Simulation summary

rhodium metal (Fm-3m), self-supporting film (orientation (110), thickness 1.21 nm), 9 layers of atoms, upper face decorated with ordered nitrogen adatoms at an areal density of 9.8 nm⁻² by PBEsol on rescaled r²SCAN geometries (remark: not checked against measurements) => adsorption energy per N atom (against ½ N2, negative if bound, without zero-point energy) -0.29 eV